Calculated properties

When a silver-for-aluminum substitution (AgAl) in monoclinic YAl3N4 (space group Cm) (an ordered alloy, on the 2a site with 4 N neighbours at a mean 1.96 Å) is calculated with DD-RSH-CAM, the shortest Ag–N bond length, q = -1 is 2.26 angstrom, the silver displacement from the lattice site in the -1 charge state is 0.15 angstrom, the shortest Ag–N bond length, q = -2 is 2.30 angstrom and the silver displacement from the lattice site in the -2 charge state is 0.12 angstrom. We ran r²SCAN on Ag on Si's site in Si2CN4 (space group Aea2) (remark: this charge state isn't settled) and found that its shortest Ag–N bond length, q = -1 is 2.00 angstrom and its silver displacement from the lattice site in the -1 charge state is 0.63 angstrom.